Computed values

## Li9P2N (R-3m), +3% biaxial strain in the (10-10) plane, other dimensions held
optB86b-vdW results
electron effective mass: 0.39 m₀

## ordered Ta0.5Nb0.5N (C2), +0.5% biaxial strain in the (010) plane
r²SCAN+rVV10 results
near-Fermi-level density of states (DOS, window half-width ≈ 0.4 eV): 0.117 states/eV per atom

## D023 ZrAl3 (I4/mmm), -1% biaxial strain in the (001) plane
DFT (PBEsol) results
near-Fermi-level density of states (DOS, window half-width ≈ 0.2 eV): 0.258 states/eV per atom
strain-induced change in total energy: 2.895 meV per atom
mean in-plane stress (negative in compression): -2.824 GPa

## HfSnS4 (hafnium tin sulfide) (Cmmm), -2% biaxial strain in the (001) plane
DFT (PBE) results
remark: doubtful
near-Fermi-level density of states (DOS, window half-width ≈ 0.2 eV): 0.092 states/eV per atom

## CdBe2N2 (cadmium beryllium nitride) (P-3m1)
DFT (PBEsol) results
static dielectric constant κ: 27.2

## gallium(III) antimonide (I-4m2), -0.75% uniaxial strain along [110]
DFT (PBEsol) results
average transverse strain: 0.146 %

## intermetallic CuCo4Ni3 (P-4m2)
WC results
near-Fermi-level density of states (DOS, window half-width ≈ 0.2 eV): 1.115 states/eV per atom
spin polarization near the Fermi level: -70.59 %
largest atomic spin magnetic moment: 1.658 μB

## anhydrous magnesium chloride (P42/mnm), +2% biaxial strain in the (001) plane, other dimensions held
GW (G₀W₀@LDA) results
calculated E_gap: 6.96 eV
measured: unstrained MgCl2 (R-3m): band gap 9.2 eV

## α-nickel sulphide, +2.4% biaxial strain in the (0001) plane, other dimensions held
PET-OMat-S (machine-learned potential) results
strain-induced change in total energy: 13.02 meV per atom
mean in-plane stress (negative in compression): 6.109 GPa

## A15 triniobium germanide (Pm-3n), +1% biaxial strain in the (110) plane
r2SCAN meta-GGA results
near-Fermi-level density of states (DOS, window half-width ≈ 0.2 eV): 1.204 states/eV per atom
strain-induced change in total energy: 1.472 meV per atom
mean in-plane stress (negative in compression): 2.176 GPa

## Sc4InGaN6 (scandium indium gallium nitride) (C2/m)
DFT (PBE) results
a-axis lattice constant: 16.43 angstrom
lattice constant b: 3.210 angstrom
c: 5.567 angstrom
ρ_calc: 5.389 g cm⁻³
average nearest-neighbor distance ⟨dNN⟩: 2.227 angstrom
β (conventional cell): 109.8 degrees

## Ru4BiP (ruthenium bismuth phosphide) (P4mm)
DFT (PBEsol) results
volume: 15.7 Å3/atom